DFT results

Q: What does HISS give for Cl on O's site in amorphous In-Ga-Zn oxide (In:Ga:Zn = 2:3:1) (at an O site originally bonded to Ga at 1.88 Å, Ga at 2.02 Å, Zn at 2.12 Å, In at 2.22 Å, Fermi level at the conduction band minimum, against ½Cl2 and ½O2) (remark: a learned potential made the glass; not checked against measurements; one site in one model)?
A: The defect formation energy, q = +1 is 3.01 eV and the defect formation energy, q = -1 is 3.69 eV.

Task: estimate the HSE06 (relaxed in HSE06) result for the O-site Cl dopant in amorphous InGaZnO (In/Ga/Zn = 10/1/1) (average over sites, Fermi energy at the conduction band bottom, with respect to ½Cl2 and ½O2) (remark: a learned potential made the glass; not checked against measurements; some sites trap no further electrons).
Answer: defect formation energy, q = +1 1.44 eV

Q: What does rev-vdW-DF2 give for CHCCHCHCC adsorbed on Ru(10-11) (remark: this method missed its lab check)?
A: The formation energy (reference species: CH4(g), H2(g)) is 4.94 eV.

Task: estimate the HISS result for holes self-trapped as a peroxide in the +2 charge state in amorphous indium gallium oxide (In:Ga atomic ratio 1:2) (on atoms up to a few Å from a valence-band-edge O atom initially bound to Ga at 1.87 Å and to In at 2.02 and 2.05 Å, Fermi energy at the conduction band edge, with respect to the perfect film) (remark: a learned potential made the glass; not checked against measurements, and a related check on crystals missed; one site in one model).
Answer: defect formation energy, q = +2 3.90 eV

Q: What does DFT (r2SCAN) give for fluorine substituting for oxygen in amorphous InGaZnO4 with a low density of 5.24 g/cm³ (in place of an O atom that was bonded to Ga at 1.86 and 1.90 Å and Zn at 2.03 and 2.27 Å, Fermi level at the bottom of the conduction band, with 1/2 F2 and 1/2 O2 as references) (remark: a learned potential made the glass; not checked against measurements; one site in one model; the ion has left its site, so it's more like an interstitial near a neutral vacancy)?
A: The defect formation energy, q = -1 is 0.66 eV.

Q: What does r²SCAN+rVV10//rev-vdW-DF2 give for SiHCH3 adsorbed on Ni/Si-terminated NiSi(111) (remark: the same calculation in rev-vdW-DF2 missed its lab check)?
A: The formation energy E_f with respect to gaseous CH4, SiH4 and H2 is -0.65 eV.

Task: estimate the r²SCAN+rVV10//rev-vdW-DF2 result for atomic Mo adsorbed on Mo/N-terminated β-Mo2N(001) (remark: the same calculation in rev-vdW-DF2 missed its lab check).
Answer: formation energy with solid elemental Mo as reference 2.27 eV

Q: What does RPBE//rev-vdW-DF2 give for c-CH(SiI2)CHCHCHCH adsorbed on the Si-terminated h-MoSi2(10-11) surface (remark: the same calculation in rev-vdW-DF2 missed its lab check; the surface itself rearranges; some starts fell apart, so it may be short-lived)?
A: The E_f (vs. HI(g), SiH4(g), CH4(g), H2(g)) is 5.47 eV.

Q: What does r²SCAN+rVV10//rev-vdW-DF2 give for TaI_ad on N-term. ε-TaN(10-11) (remark: the same calculation in rev-vdW-DF2 missed its lab check)?
A: The formation energy with Ta(s), HI(g) and H2(g) as reference states is -1.43 eV.

Q: What does RPBE//rev-vdW-DF2 give for Al(N(CH3)2)I adsorbed on Al-terminated Al3Ti(110) (remark: the same calculation in rev-vdW-DF2 missed its lab check)?
A: The E_form (ref. Al(s), CH4(g), NH3(g), HI(g), H2(g)) is -0.02 eV.

Task: estimate the hybrid DFT (HSE06) result for O interstitial in 3:1:1 (In:Ga:Zn) amorphous In-Ga-Zn oxide (at a site where it rests at charge 0 as a peroxide ion, with O bonded to Zn at 2.01 Å, Zn at 2.01 Å, Zn at 2.09 Å, and O bonded to Zn at 1.95 Å, In at 2.42 Å, Zn at 2.46 Å, Fermi level at the conduction band minimum, against ½O2) (remark: a learned potential made the glass; not checked against measurements, and a related check on crystals missed; one site in one model).
Answer: defect formation energy, q = 0 1.06 eV and defect formation energy, q = -2 -0.47 eV

Q: What does r²SCAN+rVV10//rev-vdW-DF2 give for CHC adsorbed on I-precovered Rh(111) with 3.0 I atoms per nm² (surface cell area 1.01 nm²) (remark: the same calculation in rev-vdW-DF2 missed its lab check on clean surfaces; the slab's lower magnetic state isn't used)?
A: The formation energy (reference species: CH4(g), H2(g)) is 2.71 eV and the coverage-induced change in adsorption energy from the clean surface (positive if weaker) is 0.14 eV.

Q: What does hybrid DFT (HSE06) give for interstitial H near the interfaces of ZrO2 on an interfacial SiO2 layer on Si(001) (1.7 Å into the amorphous SiO2 from interface 1, the upper (001) face of Si against SiO2, bonded to 1 O at charge +1, bonded to 1 Si at charge -1, Fermi level at the VBM of Si, against H2 molecules) (remark: one site in one model; not converged with the cell's size; its depth differs with its charge; not checked against measurements)?
A: The formation energy (q = -1) is 1.83 eV.

Task: estimate the HSE06 (relaxed in HSE06) result for the O-site N dopant in amorphous InGaZnO (In/Ga/Zn = 1/2/1) (O site originally coordinated by Ga (1.84 Å), Zn (1.92 Å) and In (2.10 Å), EF at the CBM, referenced to ½N2 and ½O2) (remark: a learned potential made the glass; not checked against measurements, and a related check on crystals missed; one site in one model; includes a lasting rearrangement of the glass).
Answer: defect formation energy, q = -1 3.87 eV

Q: What does optB88-vdW//rev-vdW-DF2 give for CoH(PF3)/CoSi2(111) (Si-terminated) (remark: the same calculation in rev-vdW-DF2 missed its lab check)?
A: The E_f (vs. Co(s), HF(g), PH3(g), H2(g)) is -3.59 eV.

Q: What does optB88-vdW//rev-vdW-DF2 give for SiH2N(C(CH3)(NCH3))(CH3) adsorbed at the (111) facet of Ni (remark: the same calculation in rev-vdW-DF2 missed its lab check)?
A: The E_f (vs. CH4(g), NH3(g), SiH4(g), H2(g)) is 1.70 eV.

Q: What does DD-PBE0 give for the O-site Cl dopant in amorphous InGaZnO (In/Ga/Zn = 1/1/4) (average over sites, Fermi energy at the conduction band bottom, with respect to ½Cl2 and ½O2) (remark: a learned potential made the glass; not checked against measurements; some of its traps are shallow in r2SCAN, and may ionise in a larger cell)?
A: The defect formation energy, q = -1 is 2.43 eV.

Task: estimate the rev-vdW-DF2 result for HCO adsorbed on Cl-precovered Mo(110) with 5.3 Cl atoms per nm² (surface cell area 1.12 nm²) (remark: this method missed its lab check on clean surfaces; the layer rearranges into a higher form than its reference, and a lower one may exist).
Answer: formation energy E_f with respect to gaseous CH4, H2O and H2 0.63 eV and coverage-induced change in adsorption energy from the clean surface (positive if weaker) 0.44 eV

Task: estimate the RPBE//rev-vdW-DF2 result for Ru(PF3)/RuAl(100) (Al-terminated) (remark: the same calculation in rev-vdW-DF2 missed its lab check).
Answer: E_f (vs. Ru(s), HF(g), PH3(g), H2(g)) -1.44 eV

Q: What does rev-vdW-DF2 give for CH3CH(CH3)NC(CH3)(O)NCH(CH3)CH3_ads on cobalt (0001) (remark: this method missed its lab check)?
A: The E_f (vs. CH4(g), NH3(g), H2O(g), H2(g)) is 6.53 eV.

Task: estimate the RPBE//rev-vdW-DF2 result for SiHN(CH3)2(ads) on Si-terminated WSi2(112), tetragonal phase (remark: the same calculation in rev-vdW-DF2 missed its lab check; the surface itself rearranges).
Answer: E_f (vs. CH4(g), NH3(g), SiH4(g), H2(g)) 1.70 eV

Task: estimate the optB88-vdW//rev-vdW-DF2 result for CH3C(C)C_ads on iridium (111) (remark: the same calculation in rev-vdW-DF2 missed its lab check).
Answer: formation energy (reference species: CH4(g), H2(g)) 4.24 eV

Task: estimate the r²SCAN+rVV10//rev-vdW-DF2 result for Ti(NH3)CpCl3 adsorbed on N/Ti-terminated TiN(100) (remark: the same calculation in rev-vdW-DF2 missed its lab check).
Answer: E_form (ref. Ti(s), CH4(g), HCl(g), NH3(g), H2(g)) -2.02 eV

Task: estimate the DD-PBE0 result for the O-site F dopant in amorphous InGaZnO (In/Ga/Zn = 1/4/1) (for EF at the conduction band minimum and ½F2 and ½O2 reservoirs, at the oxygen site formerly bound to gallium at 1.80, 1.81 and 2.03 Å) (remark: a learned potential made the glass; not checked against measurements; one site in one model; the ion has left its site, so it's more like an interstitial near a neutral vacancy).
Answer: defect formation energy, q = -1 0.00 eV